Calculations on the Y_Al–Hf_Al complex in 2H-AlN (charge -1, spin 1, about Cs symmetry, nucleus: Al with 4 N at 1.82 to 1.90 Å, 5.47 Å from the atom with the most spin, mean of 2 alike) with HSE06 hybrid DFT (remark: the isotropic part lacks core polarization) yield an isotropic ²⁷Al hyperfine coupling a of 14.1 MHz and an axial ²⁷Al hyperfine coupling b (A∥ = a + 2b) of 0.69 MHz.

Calculations on Moᵢ in α-Al₂O₃ [R3̄c] (charge +1, spin 1/2, about Ci symmetry, nucleus: Al with 6 O at 1.80 to 2.17 Å and 1 Mo at 2.26 Å, 2.26 Å from the atom with the most spin, mean of 2 alike) with PBEsol on HSE06 geometries (remark: the isotropic part lacks core polarization) yield an isotropic ²⁷Al hyperfine coupling a of -23.1 MHz and an axial ²⁷Al hyperfine coupling b (A∥ = a + 2b) of 0.72 MHz.